Simulation summary

HSE06 gives Sc<sub>2</sub>Rh<sub>6</sub>B (Fm-3m) a ΔE<sub>f</sub> of -0.96 eV per atom.
PBEsol predicts that CsCa<sub>4</sub>As<sub>3</sub> (P4/mmm) has a ΔE<sub>f</sub> of -0.91 eV per atom.
PET-OMat-S (machine-learned potential) gives Nb<sub>3</sub>Pd<sub>2</sub> (I4/mmm) a ΔE<sub>f</sub> of -0.23 eV per atom.
PET-OMat-S+D3(BJ) (machine-learned potential) gives Hg<sub>4</sub>ZnSe<sub>2</sub>Te<sub>3</sub> (R3m) a ΔE<sub>f</sub> of -0.15 eV per atom.
PET-MAD-S 1.6 (machine-learned potential) predicts that MoTa<sub>4</sub>NbC<sub>6</sub> (P3m1) has a ΔE<sub>f</sub> of -0.59 eV per atom.
HSE06 gives Cu4Zn2SiGeS8 (Pm) a ΔE<sub>f</sub> of -0.65 eV per atom.
PET-OMAD-S (machine-learned potential) predicts that CaBiSe<sub>3</sub> (C2/m) has a ΔE<sub>f</sub> of -0.85 eV per atom.
r²SCAN+SOC gives Zr<sub>4</sub>AuGaN<sub>2</sub> (P-6m2) a ΔE<sub>f</sub> of -1.25 eV per atom.
HSE06 gives Na<sub>3</sub>LiO<sub>2</sub> (P-4m2) a ΔE<sub>f</sub> of -1.31 eV per atom.
mBEEF predicts that Sc<sub>2</sub>SbTe (R3m) has a ΔE<sub>f</sub> of -1.10 eV per atom.
TPSS gives K<sub>2</sub>HgSiSSe<sub>3</sub> (Cm) (remark: doubtful: it includes the strain energy of another functional's geometry) a ΔE<sub>f</sub> of -0.77 eV per atom.
OFR2 predicts that CaZr2Pt3 (P4/mmm) (remark: doubtful: it includes the strain energy of another functional's geometry) has a ΔE<sub>f</sub> of -0.98 eV per atom.
revTPSS gives Ti<sub>3</sub>Ge (Pm-3n) (remark: doubtful: it includes the strain energy of another functional's geometry) a ΔE<sub>f</sub> of -0.50 eV per atom.
optB88-vdW predicts that LaYTl<sub>2</sub>Te<sub>3</sub>S (Pm) (remark: doubtful: it includes the strain energy of another functional's geometry) has a ΔE<sub>f</sub> of -1.26 eV per atom.
r²SCAN+SOC gives YRuAl (P-6m2) a ΔE<sub>f</sub> of -0.46 eV per atom.
MACE-MPA-0 (machine-learned potential) predicts that PtAu (R-3m) has a ΔE<sub>f</sub> of 0.03 eV per atom.